Relaxed structures from a DFT study of Ni(PF3)4 adsorbed on Al/Ni-terminated NiAl(110) precovered with 11.0 H per nm²

They can include metastable forms and reference structures, such as a clean host or a free molecule. Learned potentials proposed many of the starting structures, and made any amorphous part.

A slab (Al56F12H18Ni57P4), relaxed in rev-vdW-DF2 with the first 56 atoms held:
147
Lattice="14.112 0 0 -4.704 11.6418 0 0 0 27.5" pbc="T T F"
Ni 0 0 6
Ni 7.056 0 6
Al 4.704 0.832 6
Al 11.76 0.832 6
Ni 2.352 1.663 6
Ni 9.408 1.663 6
Al 0 2.495 6
Al 7.056 2.495 6
Ni 4.704 3.326 6
Ni 11.76 3.326 6
Al 2.352 4.158 6
Al 9.408 4.158 6
Ni 0 4.989 6
Ni 7.056 4.989 6
Al -2.352 5.821 6
Al 4.704 5.821 6
Ni 2.352 6.652 6
Ni 9.408 6.652 6
Al 0 7.484 6
Al 7.056 7.484 6
Ni -2.352 8.316 6
Ni 4.704 8.316 6
Al 2.352 9.147 6
Al 9.408 9.147 6
Ni 0 9.979 6
Ni 7.056 9.979 6
Al -2.352 10.81 6
Al 4.704 10.81 6
Ni 3.528 0 8.037
Ni 10.584 0 8.037
Al 1.176 0.832 8.037
Al 8.232 0.832 8.037
Ni 5.88 1.663 8.037
Ni 12.936 1.663 8.037
Al 3.528 2.495 8.037
Al 10.584 2.495 8.037
Ni 1.176 3.326 8.037
Ni 8.232 3.326 8.037
Al -1.176 4.158 8.037
Al 5.88 4.158 8.037
Ni 3.528 4.989 8.037
Ni 10.584 4.989 8.037
Al 1.176 5.821 8.037
Al 8.232 5.821 8.037
Ni -1.176 6.652 8.037
Ni 5.88 6.652 8.037
Al 3.528 7.484 8.037
Al 10.584 7.484 8.037
Ni 1.176 8.316 8.037
Ni 8.232 8.316 8.037
Al -1.176 9.147 8.037
Al 5.88 9.147 8.037
Ni -3.528 9.979 8.037
Ni 3.528 9.979 8.037
Al 1.176 10.81 8.037
Al 8.232 10.81 8.037
Al 9.406 4.144 10.042
Al 4.7 5.82 10.037
Al 11.741 5.82 10.021
Al -0.02 7.475 10.032
Al 7.056 7.466 10.037
Al 9.411 9.132 10.04
Al -2.335 10.797 10.03
Al 4.735 10.795 10.03
Al 4.757 0.831 10.084
Al 11.807 0.852 10.067
Ni 2.399 1.634 10.099
Ni 9.424 1.636 10.095
Al 0.021 2.484 10.112
Al 7.048 2.461 10.091
Ni 4.683 3.344 10.068
Ni 11.765 3.35 10.052
Al 2.332 4.144 10.079
Ni -0.014 4.986 10.067
Ni 7.053 4.954 10.114
Ni 9.387 6.638 10.108
Ni -2.378 8.309 10.089
Ni 4.702 8.294 10.101
Al 2.354 9.127 10.117
Ni 0.012 9.986 10.115
Ni 7.097 9.995 10.076
Ni -4.662 11.631 10.094
Ni 2.378 11.586 10.14
Ni 2.34 6.657 10.155
Ni -1.267 6.635 12.045
Al 1.225 0.815 12.098
Al 8.282 0.798 12.104
Al 3.572 2.48 12.102
Al 10.631 2.487 12.07
Ni 8.299 3.297 12.12
Al -1.166 4.128 12.087
Al 5.897 4.123 12.118
Ni 10.581 5.014 12.063
Ni 3.548 5.055 12.062
Al 1.147 5.792 12.119
Al 8.225 5.793 12.135
Ni 5.876 6.602 12.075
Al 10.552 7.476 12.12
Ni 8.24 8.285 12.1
Al -1.254 9.127 12.086
Al 5.96 9.119 12.053
Ni -3.537 9.98 12.089
Ni 3.753 10.009 12.144
Al 8.277 10.789 12.088
Ni -1.158 11.617 12.056
Ni 5.951 11.617 12.08
Al 3.481 7.555 12.171
Ni 0.939 8.217 12.163
Al 1.256 10.679 12.174
Ni 5.89 1.639 12.377
Ni 12.917 1.654 12.352
Ni 1.199 3.368 12.363
H 2.736 3.837 13.041
H 9.634 3.923 13.007
H -2.194 5.553 12.999
H 4.525 6.112 13.018
H 0.069 7.078 13.047
H 6.888 7.673 12.997
H 9.273 9.33 13.016
H -2.197 10.606 13.004
H 4.957 0.331 13.052
H 12.014 0.362 13.099
H 0.343 2.027 13.131
H 7.437 2.107 13.085
H 4.626 11.15 13.066
H 5.156 2.72 13.294
H 12.173 2.731 13.269
H 0.442 4.419 13.303
H 3.687 8.914 13.331
H 0.962 9.318 13.336
F 10.201 2.091 15.454
F 8.29 6.353 15.493
F 10.393 7.487 15.459
F 8.105 3.17 15.838
F -0.994 3.534 15.794
F -0.946 5.919 15.785
P 9.585 6.496 16.389
P 9.526 3.051 16.513
P -1.566 4.742 16.634
Ni 10.516 4.785 17.156
F 9.022 7.571 17.402
F 9.164 1.954 17.591
F -0.494 4.725 17.795
P 10.389 4.859 19.25
F 8.968 4.899 19.934
F 11.043 6.072 20.017
F 11.016 3.689 20.101

A slab (Al56F12H18Ni57P4), relaxed in rev-vdW-DF2 with the first 56 atoms held:
147
Lattice="14.112 0 0 -4.704 11.6418 0 0 0 27.5" pbc="T T F"
Ni 0 0 6
Ni 7.056 0 6
Al 4.704 0.832 6
Al 11.76 0.832 6
Ni 2.352 1.663 6
Ni 9.408 1.663 6
Al 0 2.495 6
Al 7.056 2.495 6
Ni 4.704 3.326 6
Ni 11.76 3.326 6
Al 2.352 4.158 6
Al 9.408 4.158 6
Ni 0 4.989 6
Ni 7.056 4.989 6
Al -2.352 5.821 6
Al 4.704 5.821 6
Ni 2.352 6.652 6
Ni 9.408 6.652 6
Al 0 7.484 6
Al 7.056 7.484 6
Ni -2.352 8.316 6
Ni 4.704 8.316 6
Al 2.352 9.147 6
Al 9.408 9.147 6
Ni 0 9.979 6
Ni 7.056 9.979 6
Al -2.352 10.81 6
Al 4.704 10.81 6
Ni 3.528 0 8.037
Ni 10.584 0 8.037
Al 1.176 0.832 8.037
Al 8.232 0.832 8.037
Ni 5.88 1.663 8.037
Ni 12.936 1.663 8.037
Al 3.528 2.495 8.037
Al 10.584 2.495 8.037
Ni 1.176 3.326 8.037
Ni 8.232 3.326 8.037
Al -1.176 4.158 8.037
Al 5.88 4.158 8.037
Ni 3.528 4.989 8.037
Ni 10.584 4.989 8.037
Al 1.176 5.821 8.037
Al 8.232 5.821 8.037
Ni -1.176 6.652 8.037
Ni 5.88 6.652 8.037
Al 3.528 7.484 8.037
Al 10.584 7.484 8.037
Ni 1.176 8.316 8.037
Ni 8.232 8.316 8.037
Al -1.176 9.147 8.037
Al 5.88 9.147 8.037
Ni -3.528 9.979 8.037
Ni 3.528 9.979 8.037
Al 1.176 10.81 8.037
Al 8.232 10.81 8.037
Al 4.709 0.811 10.042
Al 0.035 2.477 10.029
Al 7.075 2.473 10.027
Al 0.001 7.466 10.039
Al 2.344 9.139 10.019
Al 9.408 9.144 10.035
Al -2.343 10.785 10.039
Al 4.693 10.797 10.034
Al 11.77 0.801 10.12
Ni 2.393 1.669 10.08
Ni 9.425 1.67 10.106
Ni 4.752 3.306 10.089
Ni 11.788 3.264 10.13
Al 2.401 4.171 10.071
Al 9.462 4.155 10.08
Ni 7.097 4.95 10.098
Ni 0.016 4.963 10.095
Al 4.723 5.805 10.115
Al 11.755 5.779 10.086
Ni 2.359 6.671 10.059
Ni 9.394 6.666 10.069
Al 7.039 7.462 10.077
Ni -2.354 8.268 10.111
Ni 4.697 8.307 10.078
Ni -0.006 9.961 10.106
Ni -4.691 11.617 10.104
Ni 2.329 11.625 10.091
Ni 7.049 9.968 10.158
Ni 8.253 3.296 12.041
Al 1.262 0.796 12.069
Al 8.165 0.81 12.078
Ni 5.873 1.659 12.092
Ni 13.163 1.691 12.137
Al 3.576 2.467 12.094
Ni 1.244 3.299 12.082
Al -1.132 4.12 12.096
Al 5.923 4.127 12.103
Al 1.217 5.813 12.079
Al 8.269 5.796 12.091
Ni -1.118 6.617 12.116
Al 10.602 7.442 12.111
Al 3.54 7.452 12.099
Ni 1.181 8.34 12.051
Ni 8.257 8.379 12.059
Al -1.17 9.108 12.122
Al 5.865 9.116 12.132
Ni -3.521 9.928 12.07
Ni 3.445 9.96 12.05
Al 1.152 10.795 12.123
Ni -1.163 11.602 12.107
Al 10.668 2.362 12.167
Al 8.201 10.871 12.171
Ni 5.649 11.543 12.165
Ni 3.499 4.986 12.361
Ni 10.588 4.971 12.399
Ni 5.9 6.689 12.358
H 4.836 0.628 13.02
H 7.208 2.3 12.994
H 9.665 3.654 13.048
H 7.431 7.151 13.028
H 0.214 7.251 12.999
H 2.517 8.878 12.998
H 9.571 8.916 13.013
H -2.524 11.001 13.009
H -0.086 2.834 13.061
H 2.596 3.691 13.095
H 5.05 5.348 13.129
H -1.981 5.424 13.088
H 4.781 10.402 13.052
H 13.09 0.6 13.326
H 10.364 1.007 13.333
H 9.84 6.043 13.309
H 2.766 6.058 13.293
H 5.155 7.737 13.311
F 7.543 4.626 15.449
F 11.926 2.769 15.544
F -2.809 7.54 15.543
F 8.721 2.559 15.687
F -0.995 4.829 15.735
F 8.924 7.52 15.738
P 8.551 3.932 16.449
P 12.003 4.018 16.507
P 10.188 6.971 16.508
Ni 10.241 4.969 17.13
F 7.49 3.451 17.517
F -1.178 3.377 17.612
F 10.273 8.098 17.613
P 10.207 4.945 19.229
F 10.293 3.563 19.983
F 8.957 5.537 19.985
F 11.335 5.707 20.026

A slab (Al56F12H18Ni57P4), relaxed in rev-vdW-DF2 with the first 56 atoms held:
147
Lattice="14.112 0 0 -4.704 11.6418 0 0 0 27.5" pbc="T T F"
Ni 0 0 6
Ni 7.056 0 6
Al 4.704 0.832 6
Al 11.76 0.832 6
Ni 2.352 1.663 6
Ni 9.408 1.663 6
Al 0 2.495 6
Al 7.056 2.495 6
Ni 4.704 3.326 6
Ni 11.76 3.326 6
Al 2.352 4.158 6
Al 9.408 4.158 6
Ni 0 4.989 6
Ni 7.056 4.989 6
Al -2.352 5.821 6
Al 4.704 5.821 6
Ni 2.352 6.652 6
Ni 9.408 6.652 6
Al 0 7.484 6
Al 7.056 7.484 6
Ni -2.352 8.316 6
Ni 4.704 8.316 6
Al 2.352 9.147 6
Al 9.408 9.147 6
Ni 0 9.979 6
Ni 7.056 9.979 6
Al -2.352 10.81 6
Al 4.704 10.81 6
Ni 3.528 0 8.037
Ni 10.584 0 8.037
Al 1.176 0.832 8.037
Al 8.232 0.832 8.037
Ni 5.88 1.663 8.037
Ni 12.936 1.663 8.037
Al 3.528 2.495 8.037
Al 10.584 2.495 8.037
Ni 1.176 3.326 8.037
Ni 8.232 3.326 8.037
Al -1.176 4.158 8.037
Al 5.88 4.158 8.037
Ni 3.528 4.989 8.037
Ni 10.584 4.989 8.037
Al 1.176 5.821 8.037
Al 8.232 5.821 8.037
Ni -1.176 6.652 8.037
Ni 5.88 6.652 8.037
Al 3.528 7.484 8.037
Al 10.584 7.484 8.037
Ni 1.176 8.316 8.037
Ni 8.232 8.316 8.037
Al -1.176 9.147 8.037
Al 5.88 9.147 8.037
Ni -3.528 9.979 8.037
Ni 3.528 9.979 8.037
Al 1.176 10.81 8.037
Al 8.232 10.81 8.037
Al 11.763 0.814 10.043
Al 0.015 2.477 10.029
Al 7.086 2.478 10.03
Al 7.055 7.468 10.042
Al 2.353 9.146 10.033
Al 9.394 9.144 10.02
Al -2.368 10.8 10.033
Al 4.711 10.789 10.04
Al 4.709 0.806 10.12
Ni 2.363 1.671 10.111
Ni 9.447 1.676 10.079
Ni 4.729 3.27 10.136
Ni 11.799 3.314 10.093
Al 2.406 4.156 10.081
Al 9.452 4.176 10.067
Ni 0.048 4.952 10.09
Ni 7.071 4.963 10.099
Al -2.331 5.809 10.111
Al 4.699 5.783 10.089
Ni 2.337 6.668 10.07
Ni 9.414 6.671 10.054
Al -0.019 7.463 10.076
Ni -2.36 8.307 10.074
Ni 4.702 8.272 10.117
Ni 7.043 9.963 10.107
Ni 2.359 11.619 10.1
Ni 9.383 11.632 10.091
Ni -0.009 9.972 10.153
Ni 1.192 3.301 12.049
Ni -3.613 9.962 12.046
Al 1.097 0.813 12.086
Al 8.308 0.798 12.06
Ni 6.097 1.694 12.142
Ni 12.925 1.664 12.095
Al 10.627 2.471 12.088
Ni 8.299 3.297 12.081
Al -1.129 4.141 12.091
Al 5.925 4.123 12.105
Al 1.212 5.799 12.093
Al 8.274 5.814 12.076
Ni 5.937 6.621 12.128
Al 3.544 7.448 12.119
Al 10.594 7.454 12.09
Ni 8.236 8.34 12.051
Ni 1.197 8.382 12.05
Al -1.195 9.123 12.125
Al 5.886 9.117 12.131
Ni 3.53 9.932 12.07
Al 8.203 10.801 12.127
Ni 5.89 11.606 12.114
Al 3.605 2.367 12.172
Al 1.141 10.873 12.166
Ni -1.415 11.55 12.162
Ni 10.559 4.982 12.345
Ni 3.533 4.977 12.384
Ni -1.158 6.701 12.378
H 11.618 1.027 13.023
H 0.151 2.297 13.004
H 2.6 3.664 13.049
H 0.377 7.157 13.031
H 7.28 7.247 13.001
H 2.502 8.931 13.01
H 9.573 8.879 12.995
H -2.276 10.405 13.046
H 4.523 11.005 13.008
H 6.972 2.831 13.064
H 9.66 3.684 13.096
H -2.007 5.36 13.12
H 5.082 5.43 13.095
H 6.028 0.598 13.326
H 3.302 1.008 13.336
H 9.815 6.047 13.273
H 2.79 6.054 13.297
H -1.898 7.747 13.332
F 0.291 4.784 15.489
F 0.367 9.526 15.484
F 10.279 7.215 15.716
F 1.807 7.63 15.698
F 12.062 4.476 15.844
F -2.815 9.373 15.752
P -0.823 5.192 16.533
P 0.624 8.326 16.479
P -2.808 8.037 16.593
Ni -0.986 7.181 17.177
F 1.5 9.112 17.535
F -0.512 4.084 17.616
F 10.297 8.491 17.724
P -0.92 7.178 19.276
F 0.357 6.608 20.005
F -2.015 6.374 20.078
F -1.032 8.546 20.052

A slab (Al56F12H18Ni57P4), relaxed in rev-vdW-DF2 with the first 56 atoms held:
147
Lattice="14.112 0 0 -4.704 11.6418 0 0 0 27.5" pbc="T T F"
Ni 0 0 6
Ni 7.056 0 6
Al 4.704 0.832 6
Al 11.76 0.832 6
Ni 2.352 1.663 6
Ni 9.408 1.663 6
Al 0 2.495 6
Al 7.056 2.495 6
Ni 4.704 3.326 6
Ni 11.76 3.326 6
Al 2.352 4.158 6
Al 9.408 4.158 6
Ni 0 4.989 6
Ni 7.056 4.989 6
Al -2.352 5.821 6
Al 4.704 5.821 6
Ni 2.352 6.652 6
Ni 9.408 6.652 6
Al 0 7.484 6
Al 7.056 7.484 6
Ni -2.352 8.316 6
Ni 4.704 8.316 6
Al 2.352 9.147 6
Al 9.408 9.147 6
Ni 0 9.979 6
Ni 7.056 9.979 6
Al -2.352 10.81 6
Al 4.704 10.81 6
Ni 3.528 0 8.037
Ni 10.584 0 8.037
Al 1.176 0.832 8.037
Al 8.232 0.832 8.037
Ni 5.88 1.663 8.037
Ni 12.936 1.663 8.037
Al 3.528 2.495 8.037
Al 10.584 2.495 8.037
Ni 1.176 3.326 8.037
Ni 8.232 3.326 8.037
Al -1.176 4.158 8.037
Al 5.88 4.158 8.037
Ni 3.528 4.989 8.037
Ni 10.584 4.989 8.037
Al 1.176 5.821 8.037
Al 8.232 5.821 8.037
Ni -1.176 6.652 8.037
Ni 5.88 6.652 8.037
Al 3.528 7.484 8.037
Al 10.584 7.484 8.037
Ni 1.176 8.316 8.037
Ni 8.232 8.316 8.037
Al -1.176 9.147 8.037
Al 5.88 9.147 8.037
Ni -3.528 9.979 8.037
Ni 3.528 9.979 8.037
Al 1.176 10.81 8.037
Al 8.232 10.81 8.037
Al 11.766 0.813 10.041
Al 0.019 2.474 10.029
Al 7.089 2.477 10.03
Al 7.055 7.465 10.04
Al 2.35 9.143 10.035
Al 9.399 9.139 10.018
Al -2.363 10.798 10.033
Al 4.712 10.786 10.037
Al 4.713 0.803 10.121
Ni 2.37 1.67 10.108
Ni 9.449 1.667 10.079
Ni 4.729 3.269 10.137
Ni 11.809 3.308 10.091
Al 2.404 4.154 10.081
Al 9.458 4.171 10.068
Ni 0.044 4.951 10.099
Ni 7.071 4.962 10.095
Al -2.331 5.806 10.114
Al 4.701 5.78 10.089
Ni 2.338 6.665 10.07
Ni 9.415 6.672 10.055
Al -0.017 7.462 10.079
Ni -2.36 8.308 10.077
Ni 4.699 8.267 10.11
Ni 7.051 9.961 10.104
Ni 2.364 11.618 10.104
Ni 9.385 11.624 10.091
Ni -0.008 9.969 10.158
Ni 8.232 8.336 12.05
Ni -3.61 9.96 12.046
Al 1.109 0.808 12.076
Al 8.318 0.795 12.068
Ni 6.108 1.694 12.144
Ni 12.929 1.656 12.093
Al 10.633 2.467 12.093
Ni 1.196 3.295 12.053
Ni 8.302 3.297 12.075
Al -1.13 4.127 12.105
Al 5.928 4.122 12.1
Al 1.214 5.794 12.096
Al 8.278 5.811 12.072
Ni 5.945 6.62 12.135
Al 3.547 7.443 12.117
Al 10.597 7.451 12.096
Ni 1.2 8.38 12.064
Al -1.192 9.115 12.132
Al 5.883 9.111 12.114
Ni 3.529 9.927 12.064
Al 8.208 10.792 12.124
Ni 5.895 11.605 12.101
Al 3.612 2.361 12.172
Al 1.144 10.873 12.17
Ni -1.407 11.541 12.164
Ni 3.534 4.971 12.374
Ni 10.56 4.983 12.351
Ni -1.155 6.689 12.362
H 11.896 0.618 13.022
H 0.158 2.289 13
H 2.607 3.656 13.047
H 0.377 7.154 13.032
H 7.279 7.248 13.016
H 2.517 8.916 13.017
H 9.57 8.88 12.986
H 4.532 11.002 12.998
H 6.976 2.837 13.064
H 9.654 3.693 13.088
H -2.008 5.348 13.128
H 5.086 5.435 13.088
H -2.278 10.402 13.051
H 6.04 0.6 13.329
H 3.311 1.003 13.335
H 2.791 6.043 13.292
H 9.825 6.056 13.278
H -1.906 7.736 13.312
F 8.008 4.927 15.409
F 5.244 9.53 15.466
F 4.042 7.472 15.609
F 9.668 7.692 15.678
F 8.407 9.722 15.684
F 5.676 4.672 15.841
P 5.114 8.288 16.434
P 6.941 5.353 16.494
P 8.555 8.405 16.542
Ni 6.847 7.345 17.138
F 4.127 8.937 17.483
F 7.264 4.232 17.56
F 9.501 8.989 17.666
P 6.784 7.346 19.237
F 5.585 6.63 19.971
F 7.968 6.688 20.043
F 6.726 8.723 20.003
